We ran r2SCAN on ZrTiGe2Si2 (C2) (+2% biaxial strain in the (001) plane) and found that its density of states within about 0.2 eV of the Fermi level is 0.330 states/eV per atom, its energy relative to the unstrained cell is 9.746 meV/atom and its mean in-plane stress, positive in tension is 4.702 GPa.

We ran PBE on La2NiSiTe6 (P4/mmm, tetragonal) and found that its density of states within about 0.2 eV of the Fermi level is 0.546 states/eV per atom.

When ZrWC2 (P-6m2, hexagonal) (uniaxial strain ∥ [1-100]: +2.4%) is calculated with PBEsol, the density of states within about 0.2 eV of the Fermi level is 0.640 states/eV per atom, the mean Fermi velocity is 3.070 10⁵ m/s, the energy relative to the unstrained cell is 8.319 meV/atom and the uniaxial stress, positive in tension is 9.876 GPa.

We ran PBE on VNiSi (F-43m, cubic) and found that its density of states within about 0.2 eV of the Fermi level is 1.325 states/eV per atom, its mean Fermi velocity is 1.333 10⁵ m/s, its spin polarisation near the Fermi level is 84.24 % and its largest spin moment on one atom is 0.791 μB.